Simulation summary

Formula & System & Functional & Remark & Result \\
\hline
H/Si(110) surface, H-covered everywhere but the reaction site & reaction CH3* + H* → CH4(g) (recombinative desorption) at two bonded surface atoms (Si-CH3 and Si-H), lateral cell area of 1.25 nm² & transition-state theory on HSE06-D3(BJ)//r²SCAN+rVV10 & r2SCAN+rVV10 missed its lab check on barriers & log₁₀ of the first-order rate constant for crossing the barrier from the start of the path, in s⁻¹, at 400 °C -8.6; log₁₀ of the first-order rate constant for crossing the barrier from the start of the path, in s⁻¹, at 600 °C -3.6; log₁₀ of the first-order rate constant for crossing the barrier from the start of the path, in s⁻¹, at 800 °C -0.4; log₁₀ of the first-order rate constant for crossing the barrier from the start of the path, in s⁻¹, at 1000 °C 1.8 \\
otherwise H-covered Si(001)-2×1 & reaction Si2H6(g) → SiH3* + SiH3* (dissociative adsorption) at the two atoms of one dimer (bare Ge and bare Ge), 2.36 nm² cell & transition-state theory on ωB97M-V//r²SCAN+rVV10 & r2SCAN+rVV10 missed its lab check on barriers & log₁₀ of the first-order rate constant for reaction from the adsorbed state, in s⁻¹, at 800 °C 7.7; log₁₀ of the first-order rate constant for reaction from the adsorbed state, in s⁻¹, at 1000 °C 8.4 \\
amorphous SiO2 surface bearing 4.1 OH groups per nm² & reaction O-H* + O-HfBr3* → (O)2HfBr2* + HBr (later ligand exchange; following O-H* + HfBr4 → O-HfBr3* + HBr; the grafted Hf is bonded to one O and one OH of the surface), lateral cell area of 1.45 nm² & transition-state theory on rev-vdW-DF2//r²SCAN+rVV10 & r2SCAN+rVV10 missed its lab check on barriers; one patch of a glass that a learned potential made; the products lie above the transition state & common logarithm of the reaction rate constant over the barrier (s⁻¹) at T = 100 °C 7.1; common logarithm of the reaction rate constant over the barrier (s⁻¹) at T = 200 °C 8.4; common logarithm of the reaction rate constant over the barrier (s⁻¹) at T = 300 °C 9.2; common logarithm of the reaction rate constant over the barrier (s⁻¹) at T = 400 °C 9.8 \\